| Crystal | Space group | Theory | Mean S–neighbor distance (2 nearest neighbors) [Å] |
|---|---|---|---|
| SrNiSO2 | No. 63 | r2SCAN | 2.295 |